First-principles data

51R-silicon carbide, biaxially strained by +1% in the (0001) plane by SevenNet-0 (machine-learned potential) => energy relative to the unstrained cell 3.081 meV/atom, mean in-plane stress, positive in tension 4.631 GPa
hafnium tin sulfide (Hf3SnS8), 2D sheet by DFT-PBEsol => mean distance to the nearest neighbour 2.543 Å, height between the outermost atoms 2.927 Å, lattice constant a 7.240 Å, mean distance from the Hf site to its 6 nearest neighbours 2.541 Å